Calculated properties

## SrO₂ (strontium peroxide) [No. 63]
TPSS results
remark: doubtful: it includes the strain energy of another functional's geometry
energy per atom referenced to the C2/c structure: 28.29 meV atom⁻¹

## Mg₂N₃Ta [No. 36]
optB86b-vdW results
remark: doubtful: it includes the strain energy of another functional's geometry
energy per atom referenced to the C2/c structure: 56.16 meV atom⁻¹

## CsGaTe2 [P-1]
PET-OMAD-S (machine-learned potential) results
energy per atom referenced to the C2/c structure: 0.000 meV atom⁻¹

## LuTaO4 [I41/a]
TPSS results
remark: doubtful: it includes the strain energy of another functional's geometry
energy per atom referenced to the C2/c structure: 14.84 meV atom⁻¹